We ran r²SCAN on Ru$_{5}$Y$_{2}$GeB$_{2}$ [P4/mbm] and found that its unscreened free-carrier plasma energy ħω_p is 3.63 eV, its minimum unscreened plasma energy over polarizations is 2.82 eV, its first (lowest) plasmon energy is 20.08 eV, its solar absorptance of an opaque sample is 47 %, its visible transmittance T$_{vis}$ at a film thickness of 10 nm is 33 % and its hyperbolic bandwidth is 0.00 eV. When Rb$_{3}$P$_{6}$N$_{11}$ [P4$_{1}$32] is calculated with r²SCAN, the band gap pressure coefficient is 92.7 meV/GPa, the theoretical band gap volume deformation potential is -6.45 eV, the theoretical direct band gap deformation potential ∂E$_{g}$,dir/∂ln V is -6.45 eV and the modulus of hydrostatic compression is 69.5 GPa. When PaPb$_{2}$Ba$_{3}$O$_{9}$ [P$\bar{3}$m1] is calculated with r²SCAN, the number of electrons in occupied 5p states per Ba atom is 5.9, the centroid of the occupied Ba 5p PDOS (E$_{F}$ = 0) is -13.55 eV, the number of electrons in occupied 6s states per Pb atom is 1.1, the centroid of the occupied Pb 6s PDOS (E$_{F}$ = 0) is -7.92 eV, the number of electrons in occupied 6p states per Pb atom is 0.9 and the centroid of the occupied Pb 6p PDOS (E$_{F}$ = 0) is -5.20 eV. We ran r²SCAN on IrCoMo$_{2}$ [Pmm2] and found that its Fermi-level DOS projected onto Mo 4d orbitals (per eV per Mo atom) is 0.82, its Fermi-level DOS projected onto Co 3d orbitals (per eV per Co atom) is 0.70 and its Fermi-level DOS projected onto Ir 5d orbitals (per eV per Ir atom) is 0.43. We ran HSE on V$_{3}$Sr$_{2}$O$_{9}$ [P2$_{1}$/c] and found that its maximum absolute site-projected moment within V spheres is 0.72 Bohr magnetons. We ran r²SCAN on LaPd5InP2 [P4/mmm] and found that its theoretical VBM–CBM gap is 0.00 eV. We ran r²SCAN on Tl$_{4}$Y$_{3}$Li [R$\bar{3}$m] and found that its ω$_{p}$ is 3.90 eV, its v$_{F}$,rms is 6.02 ×10⁵ m/s, its product of resistivity and mean free path is 20.4 ×10⁻¹⁶ Ω m², its smallest intraband plasma frequency is 3.86 eV, its largest intraband plasma frequency is 3.98 eV and its best-axis ρλ is 19.6 ×10⁻¹⁶ Ω m². When PtIr$_{2}$ [P$\bar{3}$m1] is calculated with r²SCAN, the elastic shear modulus is 164 GPa, the Young's modulus E is 423 GPa, the Poisson coefficient is 0.29, the mass density is 22 g/cc, the modulus of hydrostatic compression is 336 GPa and the universal anisotropy index (5G_V/G$_{R}$ + K$_{V}$/K$_{R}$ − 6) is 0.20. When HgAsS2Br [P21/m] is calculated with r2SCAN+rVV10 shifted to the HSE06 gap, the direct absorption onset at α = 10 μm⁻¹ is 1.64 eV and the ideal solar cell efficiency for a 0.5 μm thick absorber with direct absorption only is 29.2 %. We ran r²SCAN on PbPdI$_{4}$O$_{12}$ [P1] and found that its theoretical minimum vertical band gap in the presence of SOC is 2.29 eV. When NbCu$_{3}$O$_{4}$ [I$\bar{4}$2m] is calculated with r²SCAN, the magnitude of the O quadrupole coupling constant is 0.719 MHz and the max. NQR freq. (O) is 0.216 MHz. When FeCrAs [F$\bar{4}$3m] is calculated with r²SCAN, the interband part of Im ε(ω) at a photon energy of 0.5 eV is 23, the interband part of Im ε(ω) at a photon energy of 0.75 eV is 25, the interband part of Im ε(ω) at a photon energy of 1 eV is 14, the interband part of Im ε(ω) at a photon energy of 1.25 eV is 12, the interband part of Im ε(ω) at a photon energy of 1.5 eV is 15 and the interband part of Im ε(ω) at a photon energy of 2 eV is 19. When Re$_{3}$Ba$_{5}$O$_{15}$Cl [P6$_{3}$cm] is calculated with r²SCAN, the electron band mass is 33.00 m0. When UY$_{2}$Rb$_{3}$Te$_{6}$ [C2/m] is calculated with r2SCAN+rVV10, the formation enthalpy is -1.52 eV atom⁻¹. When Mg$_{8}$CaBa$_{3}$ [R3m] is calculated with r²SCAN, the cell volume per atom is 32.7 Å3/atom. We ran r²SCAN on Hf$_{2}$Sc [C2/c] and found that its interband part of Im ε(ω) at a photon energy of 0.5 eV is 48, its interband part of Im ε(ω) at a photon energy of 0.75 eV is 35, its interband part of Im ε(ω) at a photon energy of 1 eV is 39, its interband part of Im ε(ω) at a photon energy of 1.25 eV is 28, its interband part of Im ε(ω) at a photon energy of 1.5 eV is 22 and its interband part of Im ε(ω) at a photon energy of 2 eV is 20. We ran r2SCAN shifted to the HSE06 gap on strontium dialuminate [Pmn2$_{1}$] and found that its direct absorption onset at α = 1 μm⁻¹ is 6.27 eV, its theoretical absorption edge offset above E$_{g}$ is 0.50 eV, its direct absorption onset at α = 10 μm⁻¹ is 7.05 eV, its coefficient of direct absorption for 589 nm light is 0.00 per μm and its ideal solar cell efficiency for a 0.5 μm thick absorber with direct absorption only is 0.0 %. When Ba$_{2}$NBr [R3m] is calculated with r2SCAN + spin-orbit coupling, the SOC-induced valence-band spin splitting is 39 meV, the VB spin-splitting coefficient α is 0.16 eV Å and the CB spin splitting is 0.00 meV. When SnCoLa [C2/m] is calculated with r²SCAN, the slope of ln(magnetic moment) vs. ln(volume) is 4.19 and the modulus of hydrostatic compression is 46.6 GPa. When RuNb$_{6}$Ta [I4/mmm] is calculated with r²SCAN, the real part of the dielectric function at 633 nm is -7.0 and the imaginary dielectric function ε$_{2}$(633 nm) is 30. When SnNaCs$_{2}$Sb$_{2}$ [Ibam] is calculated with r2SCAN+rVV10, the visible transmittance T$_{vis}$ at a film thickness of 10 nm is 48 %, the hyperbolic bandwidth is 0.43 eV and the mean imaginary part of the interband dielectric function from 800 to 2500 nm is 2.6. We ran r2SCAN+rVV10 on Ca2BiAs2 [P4/mbm] and found that its absorption cross section per particle volume (C$_{abs}$/V) for a small sphere immersed in water, 400 to 700 nm is 14 μm²/μm³ and its absorption cross section per particle volume (C$_{abs}$/V) for a small sphere immersed in water, 700 to 1350 nm is 11 μm²/μm³. We ran r²SCAN on RuMo [Cmmm] and found that its elastic constant C$_{11}$ is 445 GPa, its elastic constant C$_{12}$ is 264 GPa, its elastic constant C$_{13}$ is 212 GPa, its elastic constant C$_{22}$ is 409 GPa, its elastic constant C$_{23}$ is 201 GPa and its elastic constant C$_{33}$ is 442 GPa. We ran r²SCAN on AgTi$_{2}$C [P6$_{3}$/mmc] and found that its avg. Bader vol. (Ti) is 10.2 Å3, its avg. Bader vol. (Ag) is 23.0 Å3 and its avg. Bader vol. (C) is 13.1 Å3.